Computed values

WC run on ordered W0.5Mo0.5S1.5Se0.5, atomically thin sheet, -1% uniaxial strain in its plane, at right angles to a shortest lattice vector (remark: doubtful) finished: CBM depth below vacuum = 4.2 eV
HSE06 run on NbSe2Cl2, sheet, +2% uniaxial strain in its plane, at right angles to a shortest lattice vector, other dimensions held finished: CBM depth below vacuum = 3.8 eV
SCAN run on ordered Sb2S1.5Se1.5, atomically thin sheet (remark: doubtful) finished: CBM depth below vacuum = 4.4 eV
PBEsol run on GaB3N2P2, atomically thin sheet, +2% uniaxial strain in its plane, at right angles to a shortest lattice vector, other dimensions held (remark: doubtful) finished: CBM depth below vacuum = 3.6 eV
r²SCAN run on ZnSnSe2, atomically thin sheet (remark: doubtful) finished: CBM depth below vacuum = 3.9 eV
LDA run on SnS2, atomically thin sheet finished: CBM depth below vacuum = 5.5 eV
HSE06@PBE run on ordered In0.5Ga0.5S0.5Se0.5, atomically thin sheet, -0.75% biaxial strain in its plane finished: CBM depth below vacuum = 3.3 eV
HISS+SOC run on Hf4ZrSe10, sheet finished: CBM depth below vacuum = 4.8 eV
r²SCAN run on ordered BiSbS0.5Te2.5, atomically thin sheet finished: CBM depth below vacuum = 4.3 eV
r²SCAN run on PuCl3, atomically thin sheet finished: CBM depth below vacuum = 5.5 eV
LDA run on WMoO6, sheet, -1% biaxial strain in its plane (remark: doubtful) finished: CBM depth below vacuum = 7.9 eV
revTPSS run on Sb4SSeTe4, sheet, +2% uniaxial strain along a shortest lattice vector, other dimensions held (remark: doubtful) finished: CBM depth below vacuum = 4.3 eV
PBEsol+D3 run on Bi2Te3, atomically thin sheet finished: CBM depth below vacuum = 4.3 eV
r²SCAN run on GeBi2Se4, atomically thin sheet (remark: doubtful) finished: CBM depth below vacuum = 4.7 eV
r²SCAN run on ZnCl2, atomically thin sheet finished: CBM depth below vacuum = 2.8 eV
MS2 run on GeBiSbSe4, atomically thin sheet (remark: doubtful) finished: CBM depth below vacuum = 5.6 eV
PBEsol run on SnS, atomically thin sheet finished: CBM depth below vacuum = 3.2 eV
HSE06 run on PbFI, atomically thin sheet finished: CBM depth below vacuum = 4.0 eV
rMS-RPBEl run on Pb2SeTe, sheet finished: CBM depth below vacuum = 3.3 eV
MS2 run on Mo2WS6, atomically thin sheet, +4.5% biaxial strain in its plane finished: CBM depth below vacuum = 5.1 eV
PBEsol run on ordered BiOCl0.5Br0.5, atomically thin sheet, +2% biaxial strain in its plane (remark: doubtful) finished: CBM depth below vacuum = 5.0 eV
LDA run on ordered MoSSe0.5Te0.5, atomically thin sheet (remark: doubtful) finished: CBM depth below vacuum = 4.5 eV
PBEsol+D3 run on Sn3S4Se2, sheet, +1.5% biaxial strain in its plane finished: CBM depth below vacuum = 5.2 eV
TPSS run on Ge2Bi2Se5, atomically thin sheet, +1% biaxial strain in its plane finished: CBM depth below vacuum = 5.0 eV